Calculated properties

crystal & space group & case & method & remark & result \\
\hline
GaO & P41212 & - & GGA-PBEsol & - & mean atomic volume 16.1 A^3/atom \\
BaPd4B & Pnma & - & DFT-LDA & - & D(E) averaged from about 0.4 eV below to about 0.4 eV above E$_{F}$ 0.300 states/eV per atom \\
Pt$_{5}$NiAl$_{9}$ & P3m1 & neutral Al vacancy (site 4 of 9), 45-atom cell, from the pure elements & r²SCAN & - & formation energy 2.38 eV \\
NbRhAl2 & - & (110) film, about 8 Å thick (on the ordered crystal's own axes), with Cu for the outermost Al & HISS & - & D(E) averaged from about 0.2 eV below to about 0.2 eV above E$_{F}$ 0.533 states/eV per atom \\
In$_{5}$GaSe$_{3}$S$_{3}$ & P3m1 & Si at the Ga position, 1 in 4 & revPBE0 & doubtful & computed width of the largest electronic gap close to E$_{F}$ 1.042 eV; net magnetic moment of the simulation cell (spin only) 0.500 Bohr magnetons; maximum local spin moment 0.032 Bohr magnetons \\
CuO$_{2}$F$_{2}$ & C2/m & Sn at the Cu position, 25% Sn & r²SCAN+D3(BJ) & - & ⟨d⟩ from the doped site to its 4 NNs 1.952 Å; volume change per atom 8.237 % \\
MoSiC$_{2}$ & P1 & neutral Si vacancy (site 1 of 3), 24-atom cell & DFT-LDA & - & D(E) averaged from about 0.4 eV below to about 0.4 eV above E$_{F}$ 0.451 states/eV per atom \\
ZrCu2Ga & P63/mmc & - & r²SCAN & - & lattice parameter a 4.169 Å; c 8.037 Å; volumetric mass density 7.909 g/cc; mean nearest-neighbor separation 2.567 Å; min. internuclear distance 2.514 Å \\
Ba4GeTeI2 & P2/m & neutral Ba vacancy (next to 2 Ge, 3 I and 1 Te), 32-atom cell, from the pure elements & vdW-DF-cx & doubtful: it includes the strain energy of another functional's geometry & formation energy 3.02 eV \\
Sc$_{3}$CoZn$_{2}$ & P4/mmm & - & PBEsol+DMFT & - & maximum dynamically screened moment of a d shell in the paramagnetic state 0.359 Bohr magnetons; largest instantaneous d-shell magnetic moment 1.478 Bohr magnetons \\
In$_{2}$Ag$_{4}$BiSb & Amm2 & - & PET-OMAD-S (machine-learned potential) & - & Debye temperature derived from elastic moduli 149.7 K \\
Hf2Sn2Ge4SO15 & Cm & middle pair & GGA-PBEsol & - & lattice parameter a 9.426 Å; b-axis lattice constant 12.42 Å; c 10.34 Å; minimum S–S separation 3.073 Å \\
Ti4BiSb3 & R3 & - & DFT-LDA & - & D(E) averaged from about 0.4 eV below to about 0.4 eV above E$_{F}$ 0.679 states/eV per atom \\
TaNi$_{7}$As$_{2}$ & I4/mmm & neutral Ta-on-Ni antisite defect (12-fold site), 50-atom cell, from the pure elements & GGA-PBEsol & - & formation energy 1.12 eV \\
americium(III) oxychloride & P4/nmm & - & GGA-PBEsol & doubtful & D(E) averaged from about 0.4 eV below to about 0.4 eV above E$_{F}$ 1.407 states/eV per atom; spin polarisation near the Fermi level 100 % \\
SrSn$_{2}$Se$_{3}$ & Pmc2$_{1}$ & - & PET-OMAD-S (machine-learned potential) & - & min. optical phonon freq. at Γ (imag. as negative) 27.02 cm⁻¹ \\
Mg3Nb6O11 & P-3m1 & Y substituting for Mg (6-fold site), 1 in 6 & HSE & - & computed width of the largest electronic gap close to E$_{F}$ 1.040 eV; computed energy gap between occupied and unoccupied states 0.000 eV \\
WPd$_{4}$Au & Pmmm & - & HSE12s & - & D(E) averaged from about 0.4 eV below to about 0.4 eV above E$_{F}$ 0.410 states/eV per atom \\
Pt$_{2}$Al & - & slab cut parallel to the (100) plane, about 11 Å thick, with Au for the outermost Pt & HLE17 & - & work function Φ 5.23 eV \\
Ca$_{3}$Ag$_{3}$As$_{2}$Sb & P31m & neutral Ag-on-As antisite defect, 27-atom cell & vdW-DF-cx & - & computed energy gap between occupied and unoccupied states 0.000 eV \\
Mg$_{2}$In$_{3}$GaO$_{8}$ & R$\bar{3}$m & Pb at the In position, 1 in 12 & r²SCAN+rVV10 & - & computed width of the largest electronic gap close to E$_{F}$ 1.671 eV; computed energy gap between occupied and unoccupied states 0.000 eV \\
Hf3Ti2N5 & I4/mmm & - & GGA-PBEsol & - & D(E) averaged from about 0.2 eV below to about 0.2 eV above E$_{F}$ 0.388 states/eV per atom \\
Hf3PtCu2Zn3 & P-62m & - & PET-MAD-S 1.6 (machine-learned potential) & doubtful: it relaxed to a cell whose proportions differ from the given one's by over 8%; without LO-TO splitting & highest optical phonon frequency at Γ 224 cm⁻¹ \\
LuCu2Si2 & I4/mmm & (100) surface, 7.7 Å film & r²SCAN & - & surface energy γ 1.83 J m-2 \\
Ba$_{6}$PtS$_{5}$ & C2/m & P at the S position (site 3 of 3), 1 in 15 & r²SCAN & - & lattice parameter a 7.898 Å; b-axis lattice constant 13.66 Å; c 7.844 Å; ⟨d⟩ from the doped site to its 6 NNs 3.267 Å; volume change per atom 0.544 % \\
Pt$_{2}$SnSi$_{2}$ & P6$_{3}$/mmc & Al at the Sn position, 1 in 8 & r²SCAN & - & D(E) averaged from about 0.4 eV below to about 0.4 eV above E$_{F}$ 0.278 states/eV per atom \\
Fe2Cu4AlIn7 & C2 & - & PET-OMat-S (machine-learned potential) & - & S-wave velocity of the polycrystalline material 1.760 km s⁻¹; Debye temperature derived from elastic moduli 223.9 K \\
ScCr$_{2}$AlO$_{6}$ & R3 & neutral Li in an interstitial position, 40-atom cell & GGA-PBEsol & - & net magnetic moment of the simulation cell (spin only) 23 Bohr magnetons; maximum local spin moment 2.478 Bohr magnetons \\
La2Pd3InSn4 & P-4m2 & neutral Sn vacancy (site 2 of 3), 30-atom cell & r²SCAN & - & D(E) averaged from about 0.4 eV below to about 0.4 eV above E$_{F}$ 0.429 states/eV per atom \\
Pb7S2Te5 & P-1 & Sb substituting for Pb (next to 6 Te), 1 in 14 & r²SCAN+SOC & doubtful: it includes the strain energy of another functional's geometry & energy of substitution 0.98 eV \\
Ta$_{4}$Mo (10$\bar{1}$1) surface & R$\bar{3}$m & 11.5 Å film & r²SCAN & - & mean nearest-neighbor separation 2.719 Å; z$_{max}$ − z$_{min}$ of the slab's atomic positions 10.25 Å; min. internuclear distance 2.633 Å \\
Ba$_{2}$LaCu$_{5}$S$_{6}$ & C2/m & - & r²SCAN & - & lattice parameter a 13.82 Å; b-axis lattice constant 4.088 Å; c 10.35 Å \\